Computed values

Q: What does HSE06 give for Lu2Sc6AlN9 (space group R-3)?
A: The magnetic moment per atom is 0.00 μB per atom.

Q: What does r2SCAN give for Be2CO4 (space group I-42d)?
A: The magnetic moment per atom is 0.00 μB per atom.

Task: estimate the r2SCAN result for WMoN4 (space group P212121).
Answer: magnetic moment per atom 0.00 μB per atom

Q: What does r2SCAN give for AlGe4 (space group Pmm2)?
A: The magnetic moment per atom is 0.00 μB per atom.

Task: estimate the r2SCAN+rVV10 result for NiBTe3 (space group P-31c).
Answer: magnetic moment per atom 0.00 μB per atom

Q: What does r2SCAN+U+rVV10 give for CoThCl6 (space group P-31c)?
A: The magnetic moment per atom is 0.00 μB per atom.

Q: What does r2SCAN+rVV10 give for In3AsS3 (space group Cm)?
A: The magnetic moment per atom is 0.00 μB per atom.

Q: What does r2SCAN+rVV10 give for Nb2MoTe4 (space group I4/mmm)?
A: The magnetic moment per atom is 0.00 μB per atom.